DFT results

ZnTe (zinc telluride) (#160)
functional: HSE06
calculated band gap: 2.27 eV
experiment: ZnTe (cubic, F-43m): band gap = 2.28 eV (300 K, direct)

Zr3SSe5 (P3m1)
functional: optPBE-vdW
calculated band gap: 0.38 eV

Zr₃S₂Se₄ (#146), [0001] axis strained uniaxially by -2%
functional: HSE06+D3
calculated band gap: 1.24 eV

KInSiGeO₆ (#5)
functional: LDA
calculated band gap: 3.19 eV

Hg₅Cu (#123)
functional: LAK
calculated band gap: 0.00 eV

Al4ZnGa (P4/mmm)
functional: HSE12+SOC
calculated band gap: 0.00 eV

Lu₃ZrO (#221)
functional: HSE06
calculated band gap: 0.00 eV

Sr₆PbO₈ (#225)
functional: r²SCAN
calculated band gap: 2.11 eV

InB3N4 (Cm), -0.5% biaxial strain in the (001) plane
functional: GW (G0W0 from r²SCAN)
calculated band gap: 1.62 eV

BaAl₂Te₄ (#125)
functional: HSE06
calculated band gap: 2.33 eV

Au₃GaAlSb₅ (#160), fixed In₃GaAlSb₅ cell
functional: HSEsol+SOC
calculated band gap: 0.00 eV

ordered ZnSe₀.₂₅S₀.₅Te₀.₂₅ (#82), biaxially strained by -2% in the (100) plane
functional: HSE06
calculated band gap: 2.57 eV